First-principles data

[HSE06-D3(BJ)//r²SCAN+rVV10] 2×1-reconstructed Ge(001), otherwise H-terminated, reaction SiHCl3(g) → SiHCl2* + Cl* (dissociative adsorption; SiHCl2 goes to the Ge atom and Cl to the B atom) at the two atoms of one dimer (bare Ge and bare B), in-plane supercell area 2.56 nm² (remark: r2SCAN+rVV10 missed its lab check on barriers; its electronic state is in doubt): reverse reaction barrier = 1.32 eV
[RPBE//r²SCAN+rVV10] hydroxylated α-Al2O3(1-102) with 4.1 μ1-OH and 4.1 μ-OH per nm², etch step *Al + *OH + HF(g) + HF(g) → *Al-F + HF(g) + H2O(g) (HF turning OH into H2O, with a second HF as the proton's relay), A_cell = 1.22 nm² (remark: not checked against measurements; a higher saddle may lie on the way; a lower path may exist; the saddle covers only a later part of the step; the saddle covers only part of the step): reverse activation energy relative to the adsorbed products = 0.90 eV